BaFeF4 (Cmc2_1, orthorhombic) was studied in r2SCAN+rVV10, where its formation energy from the elements equals -3.3 eV/atom.

Fe2Ni5 (C2/c) was studied in r²SCAN, where its formation energy from the elements equals -0.1 eV/atom.

Within HSEsol, HgTeO4 (P2/c) is found to have a formation energy from the elements of -0.8 eV/atom.

Within r2SCAN+rVV10, Ag2In2TeSe3 (C2, monoclinic) is found to have a formation energy from the elements of -0.4 eV/atom.

NiRuP6 (C2/m, monoclinic) was studied in r2SCAN+rVV10, where its formation energy from the elements equals -0.5 eV/atom.

Sn3WO6 (P1, triclinic) was studied in r²SCAN, where its formation energy from the elements equals -1.7 eV/atom.

Within r2SCAN+rVV10, MgRh2 (Pnma) is found to have a formation energy from the elements of -0.2 eV/atom.

Within r²SCAN, LaMg4Cu (P-62m, hexagonal) is found to have a formation energy from the elements of -0.1 eV/atom.

Ga2UO6 (P-31m, trigonal) was studied in r2SCAN+U, where its formation energy from the elements equals -2.7 eV/atom.

Ge3Si13 (P1, triclinic) was studied in r²SCAN, where its formation energy from the elements equals 0.0 eV/atom.

KCu4MgV3O13 (P2_1/m, monoclinic) was studied in r2SCAN+U, where its formation energy from the elements equals -1.9 eV/atom.

DyO(NO3) (Pcca, orthorhombic) was studied in r2SCANh, where its formation energy from the elements equals -1.8 eV/atom.